First-principles data

formula & system & theory & remark & E$_B$(Se 3d5/2) − E$_B$(Se 3d5/2 of Se bonded to 2 H in gas-phase H$_2$Se) [eV] \\
\hline
NH$_2$/NH-terminated β-Si$_3$N$_4$(0001) with 6.0 NH$_2$ nm⁻² and 6.0 NH nm⁻² & Se atom (in HSe, which has no bond to the surface; bonded to H; accepting 4 H bonds from N) of reacted H2Se (split into HSe (with no bond to the surface) and H (on N)), surface coverage 0.67 nm⁻² & HSE06 ΔSCF on r2SCAN+rVV10 geometries & not checked against measurements; other products may be lower & -5.56 \\